## h-boron nitride [P63/mmc, #194], N_B-O_N pair, at the measured lattice, charge 0, spin 1/2, about Cs symmetry, nucleus: B with 3 N at 1.46 to 1.48 Å, 2.49 Å from the atom with the most spin, mean of 2 alike
r2SCAN on HSE06 geometries results
remark: in a test radical the isotropic part was over 25% off the all-electron value
¹¹B isotropic HFCC: 13.6 MHz
dipolar hyperfine coupling T of ¹¹B (A∥ = a_iso + 2T): 3.02 MHz